Simulation summary

* Nb5SiAs2 (I4/mcm): r2SCAN+SOC (remark: doubtful: it includes the strain energy of another functional's geometry) formation energy -0.70 eV per atom
* Si4CGe3 (I-42m): SG4 (remark: doubtful: it includes the strain energy of another functional's geometry) formation energy 0.09 eV per atom
* Pb5S2SeTe2 (Imm2): revTPSS (remark: doubtful: it includes the strain energy of another functional's geometry) formation energy -0.47 eV per atom
* ordered W0.6Mo0.4S2 (Cm): LDA (remark: doubtful: it includes the strain energy of another functional's geometry) formation energy -1.14 eV per atom